DFT results

* Ag2Cu3 [P4/nmm], (100) surface, 11.5 Å film: r2SCAN meta-GGA WF 4.24 eV
* Al5Se8 [F-43m], (0 0 1)-oriented surface, 10.4 Å slab: DFT (PBEsol) WF 5.72 eV
* PtCuSb [F-43m], (1 1 0)-oriented surface, 10.7 Å slab: AM05 WF 4.61 eV
* Ca4Sb2N, (100)-oriented slab, slab thickness of about 10 Å, surface indexed in the ordered cell: HSE06 hybrid DFT (remark: doubtful: this k-mesh is coarse for a metal) WF 4.17 eV
* In2V3HfC2 [P3m1], (11-20)-oriented surface, 4.6 Å slab: DFT (PBEsol) WF 3.93 eV
* Pd3Se2 [R32], (0001)-oriented surface, 13.0 Å slab: HSE06 hybrid DFT WF 5.42 eV
* InPd2 [Pnma], (0 1 0)-oriented surface, 4.2 Å slab: HSE06 hybrid DFT (remark: doubtful: the cells may differ in a second way, such as a distortion that only some of them made, so their differences needn't come from the stated change) WF 4.44 eV
* AlB2, (11-20)-oriented slab, with a thickness of about 8 Å: WC WF 4.92 eV
* Zr4PtSi [P4/mcc], (101) surface, 6.2 Å film: DFT (PBEsol) WF 3.62 eV
* Pd3Te2, (010) film, about 11 Å thick: GAM WF 4.38 eV
* Au2Ba8P [C2/m], (1 1 0)-oriented surface, 15.9 Å slab: DFT (PBEsol) WF 2.33 eV
* Mo8Ta3 [C2/m], (1 1 0)-oriented surface, 8.3 Å slab: r2SCAN+rVV10 WF 4.11 eV
* La2Ni2Ga [C2/c], (010) surface, 5.5 Å film: r2SCAN meta-GGA WF 2.63 eV
* BiPd2 [P-62m], (10-10)-oriented surface, 20.0 Å slab: DFT (PBEsol) WF 4.48 eV
* SrAg2Al2 [I4/mmm], (100) surface, 6.5 Å film: DFT-LDA WF 3.61 eV
* InAuMgCa [Cmc2_1], (0 1 0)-oriented surface, 10.4 Å slab: DFT (PBEsol) WF 2.89 eV
* Al3Rh2Ti [P4/mmm], (1 1 0)-oriented surface, 8.3 Å slab: r2SCAN meta-GGA WF 4.52 eV
* WSc [P4/nmm], (0 0 1)-oriented surface, 15.0 Å slab: HSE06 hybrid DFT WF 2.95 eV
* ZnNiHf2N [P4/nmm], (1 0 0)-oriented surface, 11.9 Å slab: HSE12 WF 3.72 eV
* Y2Mg4Ca3, (0001)-oriented slab, thickness: approx. 10 Å, indexing: ordered cell, substitution: Ba for outermost Ca: DFT (PBEsol) WF 1.89 eV
* HfS [I4_1md], (1 1 0)-oriented surface, 8.3 Å slab: DFT (PBEsol) (remark: doubtful) WF 2.95 eV
* TiHf2Te6, freestanding sheet: rev-vdW-DF2 WF 4.91 eV
* Au2Pd5Sb [I4/mmm], (1 0 0)-oriented surface, 6.1 Å slab: HSE06 hybrid DFT WF 4.92 eV
* Mg5CaSe6 [C2/m], (0 1 0)-oriented surface, 5.9 Å slab: DFT (PBEsol) WF 4.60 eV